A neutral Si-on-Ge antisite (SiGe) (site 5 of 6) in Ge5Si in R3 (24-atom supercell, Ge-rich conditions) was studied in PBE (remark: doubtful), where its formation energy equals -0.13 eV.
Within rev-vdW-DF2, Sb substituting for Si (site 3 of 3) in Ti3Ta2Si3 in Ama2 (1 in 12) is found to have a density of states within about 0.4 eV of the Fermi energy of 0.763 states/eV per atom.
La4N2S3 in Pnnm was studied in HSE03, where its theoretical min. direct gap equals 2.329 eV.
Within PBEsol, ordered InAs0.5Sb0.5 in P3m1 is found to have an a of 4.450 Å, a unit-cell edge length c of 7.324 Å, a mass density of 5.636 g/cc, a mean nearest-neighbor separation of 2.689 Å and a closest atom–atom distance of 2.644 Å.
Cs2H6SnO6 in R-3 was studied in PBE, where its elastic stiffness constant C44 equals 6.30 GPa, its maximum phonon frequency at Γ (simulation cell) equals 3544 cm^-1, its Poisson's ratio ν_H in the Hill approximation equals 0.388, its polycrystalline longitudinal sound velocity equals 2.560 km s⁻¹, its aggregate shear-wave velocity V_S equals 1.096 km s⁻¹ and its θ_D from the mean sound velocity equals 154.4 K.
A neutral vacancy on the Al sublattice (VAl) in Ti4AlC2As in P-6m2 (32 atoms per supercell) was studied in PBEsol, where its density of states within about 0.4 eV of the Fermi energy equals 0.587 states/eV per atom.
A (1 1 0) slab of thortveitite-type Mg2As2O7 (slab thickness = 10.2 Å) was studied in HSE06@PBE, where its electron affinity χ equals 3.61 eV.
V2WMoS8 in Pmm2 was studied in PET-MAD-S 1.6 (machine-learned potential) (remark: doubtful: it includes the strain energy of another functional's geometry), where its E_form equals -0.99 eV atom⁻¹.